DFT results

Crystal; Symmetry; Case; Method; Remark; E_surf [J/m2]; observed
θ-Al2O3; C2/m; (100) surface, 17.4 Å film; DFT (PBEsol); doubtful: it includes the strain energy of another functional's geometry; 0.79; Al2O3 (phase not stated): mean surface energy 0.905 J/m² (face)
(1 0 0)-oriented Ti4CN surface; I-4m2; 4.2 Å film; PET-OMAD-S (machine-learned potential); -; 1.97; -
(0 1 0)-oriented HfSnO4 surface; Cmmm; 13.6 Å film; DFT (PBEsol); -; 1.24; -
Pt2InAs; Pmn21; (100) surface, 5.5 Å film; PET-OMAD-S (machine-learned potential); -; 1.21; -
(0 0 1)-oriented B20 NiSi surface; -; 6.7 Å film; DFT (PBEsol); -; 1.12; -
Pb2SSe; P4/nmm; (100) surface, 8.6 Å film; SevenNet-l3i5 (machine-learned potential); -; 0.20; -
Ga; Cmce; (010) surface, 7.7 Å film; DFT-LDA; doubtful: it includes the strain energy of another functional's geometry; 1.02; Ga (Cmce): mean surface energy 0.77 J/m² (293 K)
(1 1 0)-oriented Li2AgCd surface; F-43m; 11.4 Å film; DFT (PBE); doubtful: it includes the strain energy of another functional's geometry; 0.71; -
(0 0 1)-oriented rock salt HfN surface; Fm-3m; 11.3 Å film; DFT (PBE); -; 1.47; -
CsRbO2; Imm2; (100) surface, 10.5 Å film; DFT (PBE); doubtful: it includes the strain energy of another functional's geometry; 0.34; -
(1 0 0)-oriented ZrSiO4 surface; I-4m2; 3.7 Å film; rigid-ion Morse (force field); -; 1.64; -
BTaO4; I41/amd; (100) surface, 9.3 Å film; DFT (PBEsol); -; 1.35; -
HfTaSi; Fmmm; (110) surface, 4.5 Å film; DFT-LDA; doubtful: it includes the strain energy of another functional's geometry; 2.46; -
(11-20)-oriented B3P2Sb surface; P3m1; 10.2 Å film; PBE+D2; doubtful: it includes the strain energy of another functional's geometry; 1.47; -
(11-20)-oriented InAuPdSn surface; P3m1; 4.2 Å film; PET-MAD-S 1.6 (machine-learned potential); -; 0.82; -
(0 0 1)-oriented rock salt ZrN surface; -; 4.6 Å film; DFT (PBE); doubtful: it includes the strain energy of another functional's geometry; 1.36; -